## C located at the Σ5 (001) twist grain boundary of fcc Cu, 0.64 nm² per solute atom
DFT (PBEsol) results
remark: only its sign in r2SCAN was checked against measurements
Rice-Wang ΔW_sep per solute, most favorable free-surface site on either side of the fracture (< 0 embrittling): -0.23 eV

## Ni segregated at the Σ5 (310)[001] symmetric tilt grain boundary in bcc Mo, 0.78 nm² per solute atom
RPBE results
remark: only its sign in r2SCAN was checked against measurements
Rice-Wang ΔW_sep per solute, most favorable free-surface site on either side of the fracture (< 0 embrittling): -0.76 eV